Computed values

Calculations on RuMn7 (space group Im-3m, No. 229) with rMS-RPBEl (remark: doubtful: the cell isn't fully relaxed) yield a N(E) within ~0.2 eV of EF of 0.899 states/eV per atom, a spin polarisation of the electronic states near the Fermi level of 84.01 % and a largest atomic spin magnetic moment of 3.135 μB. With MACE-MPA-0 (machine-learned potential), we obtain for PbAgZr (space group I4/mmm, No. 139) an atomic volume of 22.6 Å^3/atom. With rev-vdW-DF2, we obtain for ordered InTe0.5Se0.5 (space group P3m1, No. 156) (P3m1 order with 17% unlike pairs) an atomic volume of 32.9 Å^3/atom. Calculations on GeCu2O4 (space group C2/c) (-1% biaxial strain in the (110) plane) with DFT (r2SCAN) yield a net magnetization of 0.00 μ_B/atom.